We ran DFT (r2SCAN) on D019 Al3Y(0001) with 8.0 O atoms per nm², deposited at random and annealed (mean of 2 samples, 137 Å² surface cell) (remark: not checked against measurements) and found that its k∥-conserving fraction of electron reflection is 0.45 and its interband reflection fraction for electrons is 0.42.